| Compound | Symmetry | Theory | CIELAB a* − b* |
|---|---|---|---|
| rhombohedral LiTi6N7 | R-3, rhombohedral | r2SCAN | 14 |
| cubic Li6Cu16Si7 | Fm-3m, cubic | r2SCAN | 10 |